## initially clean Al(100) with 0.8 O atoms added per nm², recoil ejection of O from the surface, kick along the outward normal to the O atom, which has 3 O-Al bonds to the surface and is outermost, 1.27 nm² cell at 0 K, one trajectory after a recoil of 9.129 eV
r2SCAN molecular dynamics results
displacement of O along the outward surface normal after 5.24 fs: 0.54 Å
displacement of O along the outward surface normal after 11.12 fs: 1.07 Å
displacement of O along the outward surface normal after 17.1 fs: 1.51 Å
displacement of O along the outward surface normal after 26.12 fs: 2.04 Å
displacement of O along the outward surface normal after 36.97 fs: 2.56 Å
displacement of O along the outward surface normal after 47.34 fs: 3.00 Å